With GGA-PBEsol, we obtain for Sn4Pb (P-3m1) (in the unit cell of In4Pb) a K_0 of 58 GPa.
Calculations on In3Ga5P7Sb (Pm) with PET-OMat-S (machine-learned potential) yield a K_0 of 60 GPa.
Calculations on V2CrMn (P4/mmm) with LDA yield a K_0 of 273 GPa.
Calculations on WTiS4 (P-6m2) with rev-vdW-DF2 yield a K_0 of 53 GPa.
With SevenNet-0 (machine-learned potential), we obtain for ordered In0.6Al0.4As0.2Sb0.8 (Imm2) a K_0 of 44 GPa.
Calculations on BaAgAl2 (R-3m) with HSE yield a K_0 of 42 GPa.
Calculations on ordered In0.5Al0.5S (Cm) with r²SCAN yield a K_0 of 23 GPa.
Calculations on VNi6Ge6 (P6/mmm) with r²SCAN yield a K_0 of 163 GPa.
Calculations on Sr4IrAg3 (R-3m) with r²SCAN yield a K_0 of 38 GPa.
With r²SCAN, we obtain for ordered Mg0.25Cd0.5Zn0.25S (P-42m) a K_0 of 65 GPa.
With PET-OMat-S (machine-learned potential), we obtain for Hf3Pd4Si4 (Immm) (in the unit cell of Nb3Pd4Si4) a K_0 of 198 GPa.
Calculations on V6SnPb (Pm-3) (on the lattice of V6AlSn) with r²SCAN yield a K_0 of 221 GPa.